DFT results

A C atom (bonded to 3 H and O; C-O 1.42 Å; one of 2 alike) of intact adsorbed Al(OMe)3 on clean Cu(111) (areal coverage of 1.14 per square nanometer) was studied in r2SCAN on r2SCAN+rVV10 geometries, where its C Bader charge (ground state) equals 0.49 e, its final-state Bader charge of C, including the core-hole charge equals -0.61 e, its screening electrons gained by the adsorbate with the core hole (Bader count, which overstates charge transfer) equals 0.42 and its max–min spread in initial-state C 1s chemical shifts among like atoms equals 0.05 eV.
AlH₂(CH₃)/RuAl(110) with mixed Al/Ru termination was studied in detailed balance with unit sticking on optB88-vdW//rev-vdW-DF2 (remark: the same calculation in rev-vdW-DF2 missed its lab check on binding energies; a bond is so stretched that an adsorbate may be little more than its pieces), where its log10(kd/s⁻¹) for desorption at 200 °C equals -23.0, its log10(kd/s⁻¹) for desorption at 300 °C equals -16.2 and its log10(kd/s⁻¹) for desorption at 400 °C equals -11.5.
Within rev-vdW-DF2, an ordered monolayer of the alcohol C18H38O (R-OH → RO* + ½ H2, R = octadecyl) on bare Rh(111) (remark: not checked against measurements; a small difference, which magnifies errors) is found to have a reaction energy per additional molecule as coverage goes from 4.02 to 4.60 nm⁻² (negative if favourable) of -1.3 eV and a reaction energy per additional molecule as coverage goes from 4.60 to 5.36 nm⁻² (negative if favourable) of -0.6 eV.
Within ωB97M-V//ωB97X-D3(BJ), the gas-phase dissociation CoCp(CO)(py)⁺ → Co(CO)(py)⁺ + Cp (py: pyridine) (remark: not checked against measurements; the double hybrid and the other functionals disagree) is found to have a 0 K dissociation energy of 2.77 eV.
WF₆ adsorbed on Cl-terminated Ge(111), with one Cl on each top Ge atom (intact molecule, surface coverage 0.80 nm^-2) was studied in r2SCAN+rVV10, where its deformation energy of the substrate equals 0.00 eV, its energy cost of distorting the adsorbate from its free geometry to its adsorbed geometry equals 0.00 eV, its E_int between the deformed adsorbate and surface equals -0.21 eV and its non-local van der Waals contribution to the adsorption energy equals -0.16 eV.
Within PBEsol + non-self-consistent spin-orbit coupling on rescaled r2SCAN geometries, a free-standing 1.04 nm thick (0001) film of Pt2Al3 [P-3m1] (10 atomic layers, both faces Al-terminated and cut 0.97 Å above the next Pt layer) is found to have a DOS at EF of 0.224 states/(eV atom).
the dissociation of adsorbed Si₂H₆ into 2 adsorbed SiH₃ on Mo(321) with 3.0 preadsorbed (CH₃)₃CN per nm² (1.67 nm² surface supercell) was studied in RPBE//rev-vdW-DF2 (remark: the layer has a lower arrangement that the search missed; the layer rearranges into a higher form than its reference, and a lower one may exist; the search may have missed a lower arrangement of the layer; the path may rise further; only an estimate, as no saddle converged; further bonds break past the saddle), where its reverse Ea relative to isolated adsorbed products equals 3.72 eV and its transition-state energy referenced to the vapour-phase reactant equals 0.17 eV.
layered hexagonal (held flat) AlN with Ca on 8.33% of the cation sites and Hf on 8.33% of the cation sites (clamped to the wurtzite phase's (0001) plane at +1% biaxial strain, one quasi-random Al40Ca4Hf4N48 cell) was studied in r2SCAN (remark: not checked against measurements), where its film energy relative to the wurtzite-type film equals 304.3 meV per formula unit.
The Al_Zr-V_O complex in monoclinic ZrO₂ (charge 0, spin 1/2, on the O site with 3 Zr at a mean 2.09 Å, about C1 symmetry, nucleus: O with 1 Al at 1.92 Å and 2 Zr at 2.04 to 2.07 Å, 3.7 Å from the atom with the most spin) was studied in PBEsol on HSE06 geometries (remark: the sign means little, as η is near 1), where its oxygen-17 quadrupole coupling constant (QCC) equals 0.56 MHz.
Within harmonic transition-state theory on optB88-vdW//rev-vdW-DF2, the reaction Ir(cod)(Cp)* + H* → Ir(cod)* + CpH* on Ir(211) (cod: 1,5-cyclooctadiene) (remark: the same calculation in rev-vdW-DF2 missed its lab check on barriers; an adsorbate's ring lies on the surface, and has nearly left its metal; the saddle is only one stage's, and another may be higher; the barrier may be far too high, as the path may not begin at the reactant's lowest pose; DFT didn't follow the whole path) is found to have a base-10 logarithm of the per-site forward rate constant in s⁻¹ at 200 °C and unit coverages of -15.9, a base-10 logarithm of the per-site forward rate constant in s⁻¹ at 300 °C and unit coverages of -10.8 and a base-10 logarithm of the per-site forward rate constant in s⁻¹ at 400 °C and unit coverages of -7.2.
The F_O-Si_Hf complex in zircon-type HfSiO₄ (charge -1, atom: F with 1 Si at 1.62 Å and 1 Hf at 2.36 Å, part of the defect) was studied in r2SCAN, where its net Bader charge on F in the ground state equals -0.86 e.
The Ga_Hf-Ta_Hf complex in ordered Hf₀.₅Zr₀.₅O₂ [No. 7] (atomically ordered alloy, global-minimum geometry for each charge state q) was studied in r2SCAN (remark: not checked against measurements), where its lowest eigenvalue of the elastic dipole tensor in charge state -2, with the Fermi level at the VBM (positive for lattice expansion) equals -2.5 eV, its middle eigenvalue of the elastic dipole tensor, charge state -2, EF at the valence band maximum (positive for lattice expansion) equals 8.4 eV and its most positive principal value of the elastic dipole tensor for charge state -2, Fermi level pinned at the VBM (positive for an expansive defect) equals 11.8 eV.
SiCl₄(ads) → SiCl₃(ads) + Cl(ads) on Si-terminated CoSi₂(111), iPr-dad-precovered at 0.7 nm⁻² (1.49 nm² cell, iPr-dad: 1,4-diisopropyl-1,4-diazabutadiene) was studied in optB88-vdW//rev-vdW-DF2 (remark: the same calculation in rev-vdW-DF2 missed its lab check on clean surfaces' barriers; the clean surface's cell may differ in width; it binds differently on the clean surface), where its transition-state energy relative to that on the clean surface, both referenced to the gas phase equals -0.37 eV.
An O atom (bonded to 2 Ga and 1 Zn; 3.33 Å from the defect) at an O vacancy (charge +2; the missing O was bonded to 3 Ga and 1 Zn; nearest metals Zn at 2.3 Å, Ga at 2.4 Å, Ga at 2.5 Å, Ga at 2.6 Å and Ga at 3.2 Å) in amorphous Ga-Zn oxide (Ga:Zn = 5:1) was studied in LAK on r2SCAN geometries (remark: such values missed their lab check; a learned potential made the glass; includes a lasting rearrangement of the glass), where its C_Q (e²qQ/h) of ¹⁷O equals 5.00 MHz.
An ordered monolayer of the phosphonic acid C6H7O3P (R-PO(OH)2 → RPO3* + H2, R = phenyl) on clean Al(111) (packing density 3.63 molecules/nm², 1 per supercell) was studied in rev-vdW-DF2 (remark: this kind of calculation missed its lab check; such tilts were far too large), where its angle between the chain axis and the surface normal equals 2 deg.
Within HSE06, the B_Al-Hf_Al complex in wurtzite AlN [No. 186] (charge 0, spin 1/2, about C1 symmetry, nucleus: Hf with 5 N at 2.06 to 2.82 Å, part of the defect and with the most spin) (remark: hardly checked against measurements for such a metal; the orbital term is left out, and may be large; the isotropic part lacks core polarization) is found to have an isotropic hyperfine coupling constant of ¹⁷⁷Hf of 57.4 MHz and a ¹⁷⁷Hf anisotropic hyperfine parameter b (A∥ = a + 2b) of 11.3 MHz.